{"formula": "orthorhombic HfSnO4", "sg": "No. 51", "case": "-1.5% (100) biaxial strain", "xc": "PBEsol0", "computed band gap [eV]": 5.51}
{"formula": "monoclinic ordered Sn0.5Ge1.5SiN4", "sg": "No. 6", "xc": "HSE06@PBE", "computed band gap [eV]": 3.35}
{"formula": "rock-salt BaS", "sg": "No. 225", "expt.": "band gap = 3.78 eV (rock salt, indirect)", "xc": "HSE06@PBE", "computed band gap [eV]": 3.12}
{"formula": "trigonal ordered HfS0.5SeTe0.5", "sg": "No. 156", "xc": "LDA (VWN)", "computed band gap [eV]": 0.00}
{"formula": "trigonal ordered Hg0.5Mg0.5S", "sg": "No. 156", "xc": "GW (G0W0 from PBE)", "computed band gap [eV]": 1.41}
{"formula": "ZrSnS4", "case": "2D form", "xc": "HSE06", "computed band gap [eV]": 1.10}
{"formula": "orthorhombic ThAu", "sg": "No. 63", "case": "+3% (001) biaxial strain", "xc": "PBEsol", "computed band gap [eV]": 0.00}
{"formula": "ordered W0.5Mo0.5S1.5Se0.5", "case": "2D form, -1.6% in-plane uniaxial strain perpendicular to the shortest lattice vector", "xc": "PBE0@PBE", "computed band gap [eV]": 2.94}